r2SCAN meta-GGA predicts that SrAu4Zn (C2/m) has an electric field gradient (EFG) Vzz at strontium nuclei of -2.74 ×10²¹ V/m², an EFG asymmetry parameter η at the Sr site of 0.56, a magnitude of e²qQ/h at the Sr site of 20.2 MHz, a highest zero-field quadrupole resonance frequency of the Sr nuclei of 3.27 MHz, an electric field gradient (EFG) Vzz at zinc nuclei of -2.44 ×10²¹ V/m² and an EFG asymmetry parameter η at the Zn site of 0.76.
r2SCAN+U+rVV10 predicts that RbCo2PdBr8 (P-1) has a μ_0M_s of 0.17 T.
r2SCAN+rVV10 predicts that Ac3US7 (Cmcm) has an electron occupation of the 6d subshell per actinium atom of 1.7, an electron occupation of the 5f subshell per actinium atom of 0.5, a VBM-referenced center of mass of the occupied Ac 5f partial DOS of -2.44 eV, an electron occupation of the 6d subshell per uranium atom of 2.6, an electron occupation of the 5f subshell per uranium atom of 2.8 and a VBM-referenced center of mass of the occupied U 5f partial DOS of -0.90 eV.
r2SCAN meta-GGA gives ErZnTl (P63/mmc) a plasma frequency of 3.83 eV, a root-mean-square Fermi velocity of 5.03 ×10⁵ m/s, a ρλ of 19.9 ×10⁻¹⁶ Ω m², a lowest free-carrier plasma energy of 2.69 eV, a largest principal value of ωp of 4.29 eV and a ρ0λ along the best axis of 16.8 ×10⁻¹⁶ Ω m².
r2SCAN meta-GGA predicts that Mg4In5Sn2 (P2/m) has a real permittivity ε′ at 633 nm of -31 and an Im(ε) at 633 nm of 17.
r2SCAN+rVV10 gives C3H5NO3 (P21/c) a density-of-states mass of conduction electrons of 4.2 m_e, an effective density of states for electrons at T = 300 K of 2.2e+20 cm⁻³, an energy separation to the next conduction band of 0.03 eV, a mh of 4.7 m_e, a density-of-states mass md* for holes of 7.0 m_e and an effective density of states for holes at T = 300 K of 4.6e+20 cm⁻³.
r2SCAN+rVV10 gives TlBa2BiS5 (Cmc21) a shortest Tl–S distance of 2.48 angstrom, a shortest Bi–S distance of 2.59 angstrom and a shortest Ba–S distance of 3.15 angstrom.
r2SCAN shifted to the HSE06 gap predicts that LiTaO2 (P63/mmc) has a calculated energy difference ΔE (absorption onset minus band gap) of 0.00 eV, an E_onset (direct absorption, α = 10/μm) of 2.98 eV, an absorption coefficient at 589 nm from direct transitions of 0.00 per μm and a maximum theoretical PV efficiency for a 0.5-micrometer-thick absorber (direct absorption only) of 8.6 %.
r2SCAN+U+rVV10 gives C2H18MnN2O12S2 (P-1) a density-of-states mass of conduction electrons of 0.52 m_e, an effective density of states for electrons at T = 300 K of 9.5e+18 cm⁻³, a separation between the lowest conduction band and the next one of the same spin of 1.76 eV, an opposite-spin CB edge relative to the overall CB minimum of 0.14 eV, a mh of 36 m_e and a density-of-states mass md* for holes of 11 m_e.
r2SCAN meta-GGA predicts that Ta6NiRu (Pm-3) has an interband imaginary permittivity ε″ at 0.5 eV of 86, an interband imaginary permittivity ε″ at 0.75 eV of 64, an interband imaginary permittivity ε″ at 1 eV of 55, an interband imaginary permittivity ε″ at 1.25 eV of 52, an interband imaginary permittivity ε″ at 1.5 eV of 52 and an interband imaginary permittivity ε″ at 2 eV of 40.
r2SCAN meta-GGA gives CrAu5 (Cm) a density of states at the Fermi energy of 0.32 per eV per atom.
r2SCAN meta-GGA gives Cu5Sb2 (Ibam) a ħω_p (intraband, unscreened) of 5.03 eV, a smallest principal Drude plasma energy ħω_p of 4.90 eV, an energy of the lowest-lying plasmon of 14.88 eV, a total solar absorptance of an opaque surface of 36 %, a visible light transmission (VLT) through a 10 nm film of 16 % and a bandwidth of hyperbolic dispersion of 0.00 eV.
r2SCAN meta-GGA predicts that AgSeS (P2/m) has a reflectance (λ = 450 nm) of 13 %, a reflectance (λ = 550 nm) of 30 %, a reflectance (λ = 633 nm) of 40 % and a reflectance (λ = 650 nm) of 42 %.
HSE06 hybrid DFT gives Mg3CdS4 (P-43m) a calculated VBM–CBM gap of 3.77 eV.
r2SCAN meta-GGA predicts that Hf2Cr4Si5 (Ibam) has a calculated band gap including spin-orbit coupling of 0.00 eV.
r2SCAN+rVV10 predicts that PdGe3Te4 (Imm2) has a volume per atom of 24.4 Å3/atom.
r2SCAN meta-GGA gives La2PtSn3 (Pmm2) a (ρλ)_max (worst transport axis) of 43.8 ×10⁻¹⁶ Ω m².
r2SCAN+U gives Ca2NbWO6 (P21/c) an E_above_hull of 63 meV per atom and a mass per unit volume of 6.14 g/cm3.
r2SCAN meta-GGA predicts that the 193Ir Mössbauer spectrum of Ti3Mo2Ir (Cmmm) has an isomeric shift of iridium referred to Ir metal of 1.45 mm/s.
HSE06 hybrid DFT predicts that CuTi2O2(PO4)2 (P21/c) has a calculated smallest direct band-gap energy Eg,dir of 4.10 eV.
r2SCAN meta-GGA predicts that Mg3Ir3Cu2B (P-62m) has a reflectance (λ = 450 nm) of 47 %, a reflectance (λ = 550 nm) of 49 %, a reflectance (λ = 633 nm) of 50 % and a reflectance (λ = 650 nm) of 49 %.
r2SCAN meta-GGA predicts that Pd7SbAs2 (I4/mmm) has a shortest Pd–As distance of 2.49 angstrom, a shortest Pd–Pd bond length of 2.86 angstrom and a shortest Pd–Sb distance of 2.86 angstrom.
r2SCAN+rVV10 shifted to the HSE06 gap gives Fr2RbAt3 (P-3m1) a n⊥c (λ = 589 nm) of 1.84 and an index of refraction for c-polarized light (589 nm) of 1.85.
r2SCAN meta-GGA gives LaPdCuAl5 (Imm2) an electron occupation of the 3d subshell per copper atom of 9.7, a mean energy of the filled copper 3d states measured from the Fermi level of -4.16 eV, an electron occupation of the 3p subshell per aluminum atom of 2.2 and a mean energy of the filled aluminum 3p states measured from the Fermi level of -3.58 eV.